First-principles data

tetragonal Ga2ZnTi (P4/mmm)
functional: r2SCAN meta-GGA
shear modulus of elasticity: 77 GPa
E: 190 GPa

hexagonal Bi2CoTm6 (P-62m)
functional: r2SCAN meta-GGA
shear modulus of elasticity: 35 GPa
E: 88 GPa

orthorhombic V16Se15S (Fmm2)
functional: r2SCAN meta-GGA
shear modulus of elasticity: 53 GPa
E: 132 GPa

pseudobrookite-type TiSc2O5
functional: r2SCAN+U
shear modulus of elasticity: 70 GPa
E: 185 GPa

hexagonal Rh3Zr5 (P6_3/mcm)
functional: r2SCAN meta-GGA
shear modulus of elasticity: 34 GPa
E: 94 GPa

monoclinic CuK2P4O12 (P2_1/c)
functional: r2SCAN meta-GGA
shear modulus of elasticity: 12 GPa
E: 30 GPa

tetragonal RuLiP (P4/nmm)
functional: r2SCAN meta-GGA
shear modulus of elasticity: 49 GPa
E: 124 GPa

rhombohedral FeCo3S8 (R-3)
functional: r2SCAN meta-GGA
shear modulus of elasticity: 80 GPa
E: 198 GPa